First-principles data

BEEF-vdW on rescaled rev-vdW-DF2 geometries run on Cl in place of one Si atom 5.1 Å below the Si-terminated PtSi(011) surface, axes b < a < c (remark: the same calculation in rev-vdW-DF2 missed its lab check on pure metals) finished: incorporation energy of Cl in place of Si (Cl supplied by gaseous HCl minus ½ H2, displaced atom going to crystalline Si) = 2.99 eV
r2SCAN+rVV10 on rescaled rev-vdW-DF2 geometries run on Ga_Si in CoSi2(111) (Si-terminated, top-plane site) (remark: the same calculation in rev-vdW-DF2 missed its lab check on pure metals; the thin clean slab is slightly more stable with its upper planes slid) finished: formation energy of substitutional Ga at the Si site relative to GaH3(g) − 3/2 H2(g) and Si(s) = -1.17 eV, E_segr from a like site at 6.1 Å depth to this site (negative if exothermic) = -0.34 eV
rev-vdW-DF2 run on Ni-terminated δ-Ni2Si(100) with W substituted for one Ni atom 3.8 Å below the surface, axis convention b < a < c (remark: this method missed its lab check on pure metals; the clean slab may be magnetic) finished: substitution energy of W for Ni relative to solid W and ferromagnetic bulk Ni = 1.86 eV
r2SCAN+rVV10 on rescaled rev-vdW-DF2 geometries run on Sb_Pt defect 2.3 Å below the Pt(111) surface (remark: the same calculation in rev-vdW-DF2 missed its lab check on pure metals) finished: formation energy of substitutional Sb at the Pt site relative to SbH3(g) − 3/2 H2(g) and Pt(s) = -2.48 eV, E_segr from a like site at 4.6 Å depth to this site (negative if exothermic) = -0.34 eV
RPBE on rescaled rev-vdW-DF2 geometries run on B_Rh defect 1.8 Å below the Rh(100) surface, B displaced from the lattice site after relaxation (remark: the same calculation in rev-vdW-DF2 missed its lab check on pure metals) finished: formation energy of substitutional B at the Rh site relative to BH3(g) − 3/2 H2(g) and Rh(s) = -0.69 eV, E_segr from a like site at 3.7 Å depth to this site (negative if exothermic) = -0.95 eV
BEEF-vdW on rescaled rev-vdW-DF2 geometries run on F in place of one Si atom in the top plane of the Co/Si-terminated CoSi(100) surface, F relaxes off the site (remark: the same calculation in rev-vdW-DF2 missed its lab check on pure metals; the clean slab may be magnetic) finished: incorporation energy of F in place of Si (F supplied by gaseous HF minus ½ H2, displaced atom going to crystalline Si) = 1.44 eV
rev-vdW-DF2 run on Mg_Ru defect 2.1 Å below the Ru(0001) surface (remark: this method missed its lab check on pure metals) finished: reaction energy ΔE for host + Mg(s) → Mg-substituted host + Ru(s) = 0.55 eV, E_segr from a like site at 4.2 Å depth to this site (negative if exothermic) = -0.11 eV
rev-vdW-DF2 run on I_Cu defect 3.7 Å below the Cu(110) surface (remark: this method missed its lab check on pure metals) finished: incorporation energy of I in place of Cu (I supplied by gaseous HI minus ½ H2, displaced atom going to crystalline Cu) = 2.34 eV
rev-vdW-DF2 run on O in place of one Si atom in the top plane of the Si-terminated C49-TiSi2(021) surface, axes a < c < b, O relaxes off the site (remark: this method missed its lab check on pure metals; the real surface would probably be partly covered by its own adatoms) finished: E_sub (O from H2O(g) − H2(g), Si to Si(s)) = -1.13 eV, E_segr from a like site at 5.4 Å depth to this site (negative if exothermic) = -2.65 eV
r2SCAN+rVV10 on rescaled rev-vdW-DF2 geometries run on Br in place of one Si atom in the top plane of the Si-terminated tetragonal MoSi2(112) surface, Br relaxes off the site (remark: the same calculation in rev-vdW-DF2 missed its lab check on pure metals; metastable, as the impurity lies lower away from the site) finished: incorporation energy of Br in place of Si (Br supplied by gaseous HBr minus ½ H2, displaced atom going to crystalline Si) = -0.39 eV, E_segr from a like site at 4.4 Å depth to this site (negative if exothermic) = -4.44 eV
r2SCAN+rVV10 on rescaled rev-vdW-DF2 geometries run on O in place of one Ni atom 0.2 Å below the Al/Ni-terminated NiAl(110) surface, O relaxes off the site (remark: the same calculation in rev-vdW-DF2 missed its lab check on pure metals; metastable, as the impurity lies lower away from the site) finished: E_sub (O vs. H2O(g) − H2(g), Ni vs. FM solid Ni) = 0.20 eV, E_segr from a like site at 4.2 Å depth to this site (negative if exothermic) = -1.06 eV
BEEF-vdW on rescaled rev-vdW-DF2 geometries run on one germanium atom incorporated on the nickel sublattice of NiSi2 at 0.7 Å below the silicon-terminated (111) face, Ge displaced from the lattice site after relaxation (remark: the same calculation in rev-vdW-DF2 missed its lab check on pure metals) finished: substitution energy of Ge for Ni relative to solid Ge and ferromagnetic bulk Ni = 1.63 eV, E_segr from a like site at 3.8 Å depth to this site (negative if exothermic) = -2.10 eV
RPBE on rescaled rev-vdW-DF2 geometries run on substitutional Zn at a lattice site 2.3 Å below the stepped Mo(321) surface (remark: the same calculation in rev-vdW-DF2 missed its lab check on pure metals) finished: reaction energy ΔE for host + Zn(s) → Zn-substituted host + Mo(s) = 0.70 eV, E_segr from a like site at 4.0 Å depth to this site (negative if exothermic) = 0.13 eV
BEEF-vdW on rescaled rev-vdW-DF2 geometries run on W_Ir defect 1.8 Å below the Ir(100) surface (remark: the same calculation in rev-vdW-DF2 missed its lab check on pure metals; the real surface reconstructs, unlike this one) finished: reaction energy ΔE for host + W(s) → W-substituted host + Ir(s) = -1.41 eV, E_segr from a like site at 3.8 Å depth to this site (negative if exothermic) = -0.50 eV
BEEF-vdW on rescaled rev-vdW-DF2 geometries run on single S_Al defect 4.0 Å beneath the Al-terminated Al3Ti(110) surface (remark: the same calculation in rev-vdW-DF2 missed its lab check on pure metals) finished: E_sub (S from H2S(g) − H2(g), Al to Al(s)) = -0.21 eV
RPBE on rescaled rev-vdW-DF2 geometries run on one silver atom incorporated on the niobium sublattice of NbSi2 at 4.1 Å below the silicon-terminated (10-12) face (remark: the same calculation in rev-vdW-DF2 missed its lab check on pure metals) finished: reaction energy ΔE for host + Ag(s) → Ag-substituted host + Nb(s) = 3.56 eV
RPBE on rescaled rev-vdW-DF2 geometries run on single Br_Si defect in the first atomic layer of Ni/Si-terminated NiSi(111), axis convention b < a < c (remark: the same calculation in rev-vdW-DF2 missed its lab check on pure metals; metastable, as the impurity lies lower away from the site) finished: incorporation energy of Br in place of Si (Br supplied by gaseous HBr minus ½ H2, displaced atom going to crystalline Si) = 0.35 eV, E_segr from a like site at 4.9 Å depth to this site (negative if exothermic) = -3.27 eV
BEEF-vdW on rescaled rev-vdW-DF2 geometries run on Ge_Al defect 4.7 Å below the Al(111) surface (remark: the same calculation in rev-vdW-DF2 missed its lab check on pure metals) finished: reaction energy ΔE for host + Ge(s) → Ge-substituted host + Al(s) = 0.51 eV
r2SCAN+rVV10 on rescaled rev-vdW-DF2 geometries run on single F-for-Sc substitution 4.9 Å under the mixed Al–Sc termination of Al3Sc(111), F displaced from the lattice site after relaxation (remark: the same calculation in rev-vdW-DF2 missed its lab check on pure metals) finished: incorporation energy of F in place of Sc (F supplied by gaseous HF minus ½ H2, displaced atom going to crystalline Sc) = 2.51 eV
PBEsol on r2SCAN geometries run on Ir_W substitutional defect in amorphous Ni55W45, average over sites (remark: not checked against measurements; a learned potential made the glass; only 1 site gave a value) finished: energy of substitution with Ir and W chemical potentials taken from the bulk elements = -0.26 eV
BEEF-vdW on rescaled rev-vdW-DF2 geometries run on Ge in place of one Ni atom 4.0 Å below the ferromagnetic Ni(111) surface (remark: the same calculation in rev-vdW-DF2 missed its lab check on pure metals) finished: substitution energy of Ge for Ni relative to solid Ge and ferromagnetic bulk Ni = -0.77 eV
BEEF-vdW on rescaled rev-vdW-DF2 geometries run on one chlorine atom incorporated on the tantalum sublattice of TaSi2 at 3.3 Å below the silicon-terminated (10-12) face, Cl displaced from the lattice site after relaxation (remark: the same calculation in rev-vdW-DF2 missed its lab check on pure metals; a host atom moved far off its site; metastable, as a structure with a displaced host atom lies over 1 eV lower) finished: incorporation energy of Cl in place of Ta (Cl supplied by gaseous HCl minus ½ H2, displaced atom going to crystalline Ta) = 5.53 eV, E_segr from a like site at 4.2 Å depth to this site (negative if exothermic) = -0.40 eV
rev-vdW-DF2 run on one phosphorus atom incorporated on the zirconium sublattice of ZrSi2 at 4.6 Å below the silicon-terminated (021) face, axes c < a < b, P relaxes off the site (remark: this method missed its lab check on pure metals; metastable, as a structure with a displaced host atom lies lower) finished: formation energy of substitutional P at the Zr site relative to PH3(g) − 3/2 H2(g) and Zr(s) = 3.73 eV
BEEF-vdW on rescaled rev-vdW-DF2 geometries run on Cu_Ta defect 4.6 Å below the Ta(110) surface (remark: the same calculation in rev-vdW-DF2 missed its lab check on pure metals) finished: reaction energy ΔE for host + Cu(s) → Cu-substituted host + Ta(s) = 0.70 eV
PBEsol on r2SCAN geometries run on Cu on Ti's site in amorphous Ti42Si8N50, mean over sites (remark: not checked against measurements; a learned potential made the glass) finished: energy of substitution with Cu and Ti chemical potentials taken from the bulk elements = 2.82 eV
r2SCAN+rVV10 on rescaled rev-vdW-DF2 geometries run on substitutional As on one Si site 0.5 Å below the Si-terminated (112) surface of tetragonal WSi2 (remark: the same calculation in rev-vdW-DF2 missed its lab check on pure metals) finished: formation energy of substitutional As at the Si site relative to AsH3(g) − 3/2 H2(g) and Si(s) = -0.95 eV, E_segr from a like site at 4.4 Å depth to this site (negative if exothermic) = -1.10 eV
RPBE on rescaled rev-vdW-DF2 geometries run on Zn substituting for one Pd atom in the first layer of the Pd(111) surface (remark: the same calculation in rev-vdW-DF2 missed its lab check on pure metals) finished: reaction energy ΔE for host + Zn(s) → Zn-substituted host + Pd(s) = -1.44 eV, E_segr from a like site at 4.5 Å depth to this site (negative if exothermic) = 0.04 eV